Simulation summary

Q: What does PBEsol on HSE06 geometries give for a vacancy of Al next to a vacancy of O in theta-Al2O3 (C2/m) (charge +2, spin 3/2, on the Al site with 4 O at a mean 1.77 Å and the O site with 3 Al at a mean 1.83 Å, about Cs symmetry, nucleus: Al with 4 O at 1.76 to 1.79 Å, 5.98 Å from the atom with the most spin, mean of 2 alike) (remark: the ground state is unsure; the isotropic part lacks core polarization)?
A: The isotropic ²⁷Al hyperfine coupling a is -3.94 MHz and the axial ²⁷Al hyperfine coupling b (A∥ = a + 2b) is 0.32 MHz.

Q: What does r²SCAN on HSE06 geometries give for Cl on N's site in wurtzite AlN (P63mc) (charge +1, spin 1/2, about Cs symmetry, nucleus: Al with 4 N at 1.86 to 1.90 Å, 4.91 Å from the atom with the most spin, mean of 2 alike) (remark: the isotropic part lacks core polarization)?
A: The isotropic ²⁷Al hyperfine coupling a is 37.5 MHz and the axial ²⁷Al hyperfine coupling b (A∥ = a + 2b) is 1.59 MHz.